DFT results

Q: What does r²SCAN+rVV10 give for the ligand transfer F* + TiCl4 → Cl* + TiFCl3, which hands Cl to a top Hf atom (originally bonded to 5 F and 3 O; already with 1 Cl in place of as many F) on fluorinated m-HfO2(-111), F areal density 18.3 × 10¹⁴ cm⁻² (1.31 nm² surface cell) (remark: the ligand ends on another atom; the starting surface has a lower form; the surface is metastable, as it has a lower form)?
A: The Cl-Hf distance in the product between the atoms that were meant to bond is 4.20 Å.